First-principles data

Q: What does r²SCAN on HSE06 geometries give for F on C's site next to vanadium (V, which isn't a vacancy) on Si's site in 4H-SiC (P63mc) (4H polytype, charge +3, spin 1/2, on the quasi-cubic site of C and the quasi-cubic site of Si, about C1 symmetry, nucleus: Si with 4 C at 1.85 to 1.94 Å and 1 V at 2.62 Å, 2.62 Å from the atom with the most spin)?
A: The spin-up minus spin-down electron count in the atom's Voronoi cell is 0.018 electrons.

Q: What does r²SCAN on HSE06 geometries give for a N–F defect pair (N(O)–F(O)) in ferroelectric orthorhombic HfO2 (charge -1, spin 1/2, on the O site with 3 Hf at a mean 2.10 Å and the O site with 4 Hf at a mean 2.18 Å, about C1 symmetry, nucleus: Hf with 7 O at 2.06 to 2.25 Å, 3.15 Å from the atom with the most spin) (remark: this charge is never the stable one; the electron may be partly the host's own)?
A: The spin-up minus spin-down electron count in the atom's Voronoi cell is 0.223 electrons.

Task: estimate the PBEsol on HSE06 geometries result for a vacancy–Mg defect pair (V(P)–Mg(Ga)) in 3C-GaP (charge -1, spin 1/2, about Cs symmetry, nucleus: Ga with 4 P at 2.35 to 2.36 Å, 3.95 Å from the atom with the most spin, mean of 2 alike).
Answer: spin-up minus spin-down electron count in the atom's Voronoi cell 0.025 electrons

Q: What does hybrid DFT (HSE06) give for a Si–Ge defect pair (Si(Zr)–Ge(Zr)) in baddeleyite (ZrO2) (charge +1, spin 1/2, about C1 symmetry, nucleus: Zr with 7 O at 2.04 to 2.27 Å, 2.25 Å from the atom with the most spin)?
A: The spin-up minus spin-down electron count in the atom's Voronoi cell is -0.004 electrons, the atomic s spin population ρs (PAW sphere) is -0.001 electrons and the d-orbital spin population in the atom's PAW sphere is -0.003 electrons.

Task: estimate the DD-PBE0 on HSE06 geometries result for Ag on Si's site next to interstitial H in diamond cubic Si (Fd-3m) (charge 0, spin 1, about C3v symmetry, nucleus: Si with 4 Si at 2.35 to 2.36 Å, 5.8 Å from the atom with the most spin, mean of 6 alike) (remark: not fully relaxed).
Answer: spin-up minus spin-down electron count in the atom's Voronoi cell 0.015 electrons

Task: estimate the r²SCAN on HSE06 geometries result for an Y–Al defect pair (Y(Zr)–Al(Hf)) in HfZrO4 (Pc) (polar orthorhombic phase, Hf and Zr in alternate (001) planes, charge -1, spin 1/2, about C1 symmetry, nucleus: Hf with 7 O at 2.02 to 2.37 Å, 2.37 Å from the atom with the most spin) (remark: this charge is never the stable one).
Answer: spin-up minus spin-down electron count in the atom's Voronoi cell -0.010 electrons

Q: What does hybrid DFT (HSE06) give for a Zr–Hf defect pair (Zr(Si)–Hf(Si)) in alpha-quartz SiO2 (P3221) (charge -1, spin 1/2, about C1 symmetry, nucleus: Zr with 4 O at 1.97 to 2.00 Å, part of the defect and with the most spin) (remark: a lower, rearranged state exists)?
A: The spin-up minus spin-down electron count in the atom's Voronoi cell is 0.450 electrons, the atomic s spin population ρs (PAW sphere) is 0.057 electrons, the local p-channel spin population (PAW-sphere projection) is 0.004 electrons, the d-orbital spin population in the atom's PAW sphere is 0.232 electrons and the f-projected spin magnetization within the atom's PAW sphere is 0.002 electrons.

Task: estimate the r²SCAN on HSE06 geometries result for an In antisite on the P site (In(P)) in cubic InP (F-43m) (charge +2, spin 1, about C3v symmetry, nucleus: In with 4 P at 2.54 to 2.57 Å, 6.49 Å from the atom with the most spin, mean of 6 alike) (remark: the ground state is unsure).
Answer: spin-up minus spin-down electron count in the atom's Voronoi cell 0.012 electrons

Task: estimate the r²SCAN on HSE06 geometries result for Hg incorporated on the Mg sublattice (Hg(Mg)) in periclase (MgO) (charge -1, spin 1/2, about Oh symmetry, nucleus: Hg with 6 O at 2.36 Å, part of the defect and with the most spin).
Answer: spin-up minus spin-down electron count in the atom's Voronoi cell 0.315 electrons

Task: estimate the r²SCAN on HSE06 geometries result for a Cu substitutional (Cu(Ge)) in diamond-cubic Ge (at the measured lattice, charge -1, spin 1, about C3v symmetry, nucleus: Ge with 1 Cu at 2.35 Å and 3 Ge at 2.44 to 2.46 Å, 2.35 Å from the atom with the most spin, mean of 3 alike) (remark: the ground state is unsure; probably depends on the cell's size; sensitive to the k-mesh).
Answer: spin-up minus spin-down electron count in the atom's Voronoi cell 0.151 electrons